VS2 (P-3m1) by vdW-DF-cx => density of states within about 0.2 eV of the Fermi level 0.716 states/eV per atom, mean Fermi velocity 3.252 10⁵ m/s
hexagonal TiNbAlC (P-6m2, no. 187), (0001) plane strained biaxially by +1.6% by r²SCAN => density of states within about 0.2 eV of the Fermi level 0.347 states/eV per atom, energy relative to the unstrained cell 7.756 meV/atom, mean in-plane stress, positive in tension 5.349 GPa
orthorhombic TiCoNi2Al2 (Amm2, no. 38) by WC => density of states within about 0.2 eV of the Fermi level 0.628 states/eV per atom
rhombohedral Zr2Nb2MoC5 (R-3m, no. 166), +3% biaxial strain in (11-20), no Poisson relaxation by GGA-PBE => density of states within about 0.2 eV of the Fermi level 0.371 states/eV per atom, energy relative to the unstrained cell 39.95 meV/atom, mean in-plane stress, positive in tension 17.13 GPa
tetragonal IrCu3 (I4/mmm, no. 139) by LDA => density of states within about 0.2 eV of the Fermi level 0.803 states/eV per atom, mean Fermi velocity 2.363 10⁵ m/s
tetragonal CuHgCl4 (P-4m2, no. 115) by PBE+D3 (remark: doubtful: the run may have ended in a false, metastable or unconverged electronic or spin state) => density of states within about 0.2 eV of the Fermi level 0.766 states/eV per atom, largest spin moment on one atom 0.001 μB
CoRu3Si4 (Pm), on the lattice of CoNi3Si4 by GGA-PBE => density of states within about 0.2 eV of the Fermi level 0.641 states/eV per atom
Au3Ag2In2Sn3 (Pm) by WC => density of states within about 0.2 eV of the Fermi level 0.397 states/eV per atom